the homogeneous gas reaction RuO4 + Si2H6 → RuO2(SiH3O)2 (addition route) was studied in ωB97M-V//ωB97X-D3(BJ) (remark: not checked against measurements), where its ΔrH(298 K) equals -444.0 kJ mol⁻¹, its reaction Gibbs energy ΔrG at 100 °C and 1 bar equals -396.0 kJ mol⁻¹, its reaction Gibbs energy ΔrG at 200 °C and 1 bar equals -381.8 kJ mol⁻¹, its reaction Gibbs energy ΔrG at 300 °C and 1 bar equals -367.6 kJ mol⁻¹ and its reaction Gibbs energy ΔrG at 400 °C and 1 bar equals -353.3 kJ mol⁻¹.
the gas-phase reaction Rh(thd)(C2H4)2 + H2 → RhH(C2H4)2 + Hthd (thd: 2,2,6,6-tetramethyl-3,5-heptanedionato) was studied in PBE0-D3(BJ) (remark: not checked against measurements), where its ΔH_rxn at 298 K equals 116.2 kJ mol⁻¹ and its ΔrS(298 K, 1 bar) equals 94 J/(mol K).
Within ωB97M-V//ωB97X-D3(BJ), the gas-phase reaction H2O + cyclo[NHSiH2NHSiH2] → NH2SiH2NHSiH2OH (second reactant: a molecular model of a silazane ring of two Si; surface modeled: silicon nitride) (remark: not checked against measurements; a structure keeps a stray imaginary mode) is found to have a ΔrH(298 K) of -133.6 kJ mol⁻¹, a reaction Gibbs energy ΔrG at 100 °C and 1 bar of -86.3 kJ mol⁻¹, a reaction Gibbs energy ΔrG at 200 °C and 1 bar of -73.2 kJ mol⁻¹, a reaction Gibbs energy ΔrG at 300 °C and 1 bar of -60.2 kJ mol⁻¹ and a reaction Gibbs energy ΔrG at 400 °C and 1 bar of -47.2 kJ mol⁻¹.
Within CCSD(T)//PBE0-D3(BJ), the gas-phase reaction Al(N(CH3)2)Cl2 → Al(CH3NCH2)Cl2 + H (remark: not checked against measurements) is found to have a ΔrH(298 K) of 387.0 kJ mol⁻¹.
Within r2SCAN-D4//PBE0-D3(BJ), the gas-phase reaction GaH2(vinyl) → GaH3 + C2H2 (remark: not checked against measurements) is found to have a ΔH_rxn at 298 K of 183.2 kJ mol⁻¹.
Within rev-vdW-DF2//PBE0-D3(BJ), the gas-phase reaction Al(CH3CH(CH2)CH3)2(acac) → Al(CH3C(O)CHC(CH2)O)(CH3CH(CH2)CH3) + CH3CH(CH3)CH3 (acac: acetylacetonate) (remark: not checked against measurements) is found to have a ΔrH(298 K) of 86.4 kJ mol⁻¹.
Within PW6B95-D3(BJ)//ωB97X-D3(BJ), the gas-phase reaction Si(CH3)3(NHSi(CH3)3) + C6H5OH → Si(CH3)3(OC6H5) + Si(CH3)3(NH2) (second reactant: a molecular model of a phenolic hydroxyl; surface modeled: an oxidised carbon mask, or a resist) (remark: not checked against measurements) is found to have a ΔrH(298 K) of -32.6 kJ mol⁻¹.
Within PBE0-D3(BJ), the gas-phase reaction TiHCl3 → TiCl2 + HCl (remark: not checked against measurements) is found to have a ΔH_rxn at 298 K of 209.7 kJ mol⁻¹ and a ΔrS(298 K, 1 bar) of 153 J/(mol K).